Within HSE06 hybrid DFT, the point defect Ir_Al in sapphire (Al2O3) (charge +2, spin 1, about C1 symmetry, nucleus: Ir with 6 O at 1.87 to 1.98 Å, part of the defect and with the most spin) (remark: transition-metal guests' couplings missed their lab check; much of the isotropic part may be the PAW potential's error; the PAW potential made test molecules' isotropic parts too large; the orbital term is left out, and may be large; the isotropic part lacks core polarization; in a test radical the isotropic part was over 25% off the all-electron value) is found to have a principal ¹⁹³Ir hyperfine value (smallest in size) of -55.3 MHz, a principal ¹⁹³Ir hyperfine value (middle in size) of -86.4 MHz and a principal ¹⁹³Ir hyperfine value (largest in size) of -90.2 MHz.